First-principles data

PBE run on Ge3Si (P3m1), neutral Ge vacancy (site 6 of 6), 32-atom cell finished: theoretical E_LUMO − E_HOMO = 0.000 eV
LDA run on Si₄GeC₃ (P-43m) finished: average volume per atom = 12.3 Å^3/atom